{"formula": "HfZr2SiC4", "sg": "P3m1", "case": "at 10 GPa", "xc": "TASK", "remark": "doubtful", "directionally averaged hole effective mass (harmonic mean) [m₀]": 0.926}
{"formula": "CS2", "sg": "Pnma", "xc": "r2SCAN+rVV10", "directionally averaged hole effective mass (harmonic mean) [m₀]": 1.531}
{"formula": "C16H16N2S4", "sg": "P-1", "xc": "r2SCAN meta-GGA", "remark": "doubtful", "directionally averaged hole effective mass (harmonic mean) [m₀]": 6.391}
{"formula": "litharge (PbO)", "case": "+1% uniaxial strain along [100]", "xc": "r2SCAN+rVV10", "remark": "doubtful", "directionally averaged hole effective mass (harmonic mean) [m₀]": 2.175}
{"formula": "zinc gallium aluminum sulfide ZnGaAlS4", "sg": "I-4", "case": "+2.4% biaxial strain in the (001) plane", "xc": "r2SCAN meta-GGA", "directionally averaged hole effective mass (harmonic mean) [m₀]": 0.612, "E_strain [meV/atom]": 4.593, "average in-plane normal stress (+ tensile, − compressive) [GPa]": 1.491}
{"formula": "B2Al3N4P", "sg": "I-4m2", "xc": "GGA-PBEsol", "remark": "doubtful", "directionally averaged hole effective mass (harmonic mean) [m₀]": 0.446}
{"formula": "magnesium lead oxide Mg2PbO4", "sg": "C2/m", "xc": "HSE06 hybrid DFT", "remark": "doubtful", "directionally averaged hole effective mass (harmonic mean) [m₀]": 0.871}
{"formula": "PbTiAs2O8", "sg": "P-3", "xc": "r2SCAN meta-GGA", "directionally averaged hole effective mass (harmonic mean) [m₀]": 2.562, "median of the energy distribution of optical transitions [eV]": 6.931}
{"formula": "SnSiO4", "sg": "F-43m", "xc": "TASK", "remark": "doubtful", "directionally averaged hole effective mass (harmonic mean) [m₀]": 2.792}
{"formula": "RbCrTe2O8", "sg": "P-3", "xc": "vdW-DF2", "remark": "doubtful: it relaxed to a cell whose proportions differ from the given one's by over 8%", "directionally averaged hole effective mass (harmonic mean) [m₀]": 7.929, "highest spin magnetic moment among all atomic sites [μ_B]": 2.616}
{"formula": "lithium tin chloride LiSn2Cl5", "sg": "P1", "case": "+3% biaxial strain in the (001) plane", "xc": "r2SCAN-L", "directionally averaged hole effective mass (harmonic mean) [m₀]": 1.182}
{"formula": "C34H20F4O2", "sg": "P-1", "case": "at 6 GPa", "xc": "PBEsol+D3(BJ)", "remark": "doubtful", "directionally averaged hole effective mass (harmonic mean) [m₀]": 1.504}